Calculated properties

TaV3Cu2 in C2/m by r2SCAN => atomic volume 14 Å³/atom
Pb2SiC in R3m by PET-OMAD-S (machine-learned potential) (remark: without LO-TO splitting) => highest optical phonon frequency at Γ 782 1/cm
rhombohedral Ti2PtNiSi2 in R3m, +2.4% uniaxial deformation along [11-20], cell otherwise fixed by PBEsol => median photon energy of the optical transitions 2.603 eV, E_strain 7.287 meV per atom, axial stress under uniaxial loading (tensile positive) 6.550 GPa
trigonal Pb4Zn2Se5Te in P3m1 by BEEF-vdW => formation energy per atom -0.5 eV/atom
NbAu2 in P6/mmm, -1.5% biaxial strain in the (11-20) plane by LDA => computed energy band gap 0.0 eV
rhombohedral CuRh5Al9 in R3 by PBEsol => computed energy band gap 0.0 eV
trigonal ZrSi5CGe5 in P3m1 by PBEsol => density of states within about 0.4 eV of the Fermi energy 0.488 states/eV per atom
orthorhombic BaPbSn2O6 in Amm2, -1% biaxial strain parallel to (001) by r2SCAN => E_strain 2.547 meV per atom, average in-plane stress (tensile positive) -2.617 GPa
NaCl-type UBi by HISS => net magnetization 1.5 Bohr magnetons per atom
tetragonal Bi2RuFeO6 in P4/mmm by r2SCAN => atomic volume 12 Å³/atom
cubic Li3MgO in Pm-3m by MACE-MPA-0 (machine-learned potential) => Voigt–Reuss–Hill shear modulus 23.26 GPa, Hill-averaged Young's modulus 57.89 GPa, elastic stiffness c11 55.97 GPa, elastic stiffness c12 28.63 GPa, elastic stiffness c44 33.21 GPa, Poisson's ratio (Hill) 0.244
Zn2SeO in P-4m2 by MVS => electron band mass 0.18 m0
monoclinic HfGa2F8 in C2/m by HSE06 => computed smallest valence-to-conduction band gap at the same k-point 5.412 eV, mh* (harmonic average over directions) 1.669 m0
rhombohedral Sr2CoGe in R3m, +2% uniaxial deformation along [0001], cell otherwise fixed by PBEsol (remark: doubtful) => mean carrier speed at the Fermi energy 2.617 10⁵ m/s
cubic Ru6CoAl in Pm-3 by r2SCAN => atomic volume 14 Å³/atom
tetragonal NaMgAsO4 in I-4 by HSE06 => formation energy per atom -2.0 eV/atom
monoclinic Ca4SnGeSe6 in C2/m by PBEsol => lowest optical phonon frequency at Γ (imaginary shown as negative) -42.72 1/cm
TiMoSi2C4 in P3m1 by PET-OMat-S (machine-learned potential) => formation energy per atom 0.0 eV/atom
monoclinic AuAg5 in C2/m, at p = 16 GPa by PET-OMat-S (machine-learned potential) => atomic volume 16 Å³/atom
tetragonal ordered InAs0.875Sb0.125 in P-4m2, +1.2% biaxial strain parallel to (001) by HSE12 => atomic volume 29 Å³/atom
orthorhombic CaRhIn in Pnma by MACE-MPA-0 (machine-learned potential) => atomic volume 22 Å³/atom
triclinic Mg3ZnAl2P2N8 in P1 by PET-OMat-S (machine-learned potential) => incompressibility 163 GPa
tetragonal BaAgCuBi2 in P4/nmm by PET-MAD-S 1.6 (machine-learned potential) => formation energy per atom -0.5 eV/atom
triclinic C4H5N3O2 in P1, at p = 6 GPa by r2SCAN+D3(BJ)-ATM (remark: doubtful) => electron band mass 2.17 m0
tetragonal Ga2SnTe in I-42d by r2SCAN (remark: doubtful: the gap is so narrow that the bands may be inverted) => electron band mass 0.02 m0
hexagonal Ba2AuCuAs2 in P-6m2, at p = 8 GPa by PBEsol => atomic volume 23 Å³/atom
Co2AlGa2 in P-3m1 by r2SCAN => formation energy per atom -0.2 eV/atom
tetragonal Pt4Ni3Sn in I4/mmm, FM by r2SCAN (remark: doubtful) => atomic volume 14 Å³/atom
scheelite LuVO4, +0.8% uniaxial strain parallel to [100] by r2SCAN => E_strain 0.311 meV per atom, axial stress under uniaxial loading (tensile positive) 1.363 GPa
tetragonal Co2ZrSi2 in I4/mmm by PET-OMat-S (machine-learned potential) => atomic volume 14 Å³/atom
trigonal MnTiSb2 in P-3m1, at the lattice parameters of MnHfSb2 by AM05 => net magnetization 1.0 Bohr magnetons per atom
Pt4NiCu3 in P4/mmm, -1.5% uniaxial strain along [100] by PBEsol => net magnetization 0.2 Bohr magnetons per atom